Simulation summary

RPBE on rescaled r2SCAN geometries gives decohesion at a (100) layer of sulfur atoms substituting for molybdenum in cubic molybdenum (space group Im-3m, no. 229) (S areal density 2.52 nm⁻², i.e. 1 per 4 in-plane primitive cells, uncharged cell, interlayer spacing 1.58 Å at the cut) (remark: not checked against measurements; may be of another magnetic state) a W_sep(with S) − W_sep(pure) per S atom for rigid cleavage of -2.69 eV, a critical stress σ_c for rigid cleavage, estimated at the r²SCAN peak-stress opening of 32.9 GPa and a relative change in maximum cleavage stress with respect to the pristine crystal, estimated at the separation where the r²SCAN traction peaks of -11.3 %.